DFT results

1. rhombohedral ZnAlON (R3m), temperature: 300, grain: 20, mass of: Al, mass: 69.7: Boltzmann equation in PET-MAD, on a structure that the potential relaxed and DFT didn't, with Al's mass set to 69.7 κph,avg (grain size 20 nm, T = 300 K, MLIP-BTE, mass of one species changed) 12.52 W m⁻¹ K⁻¹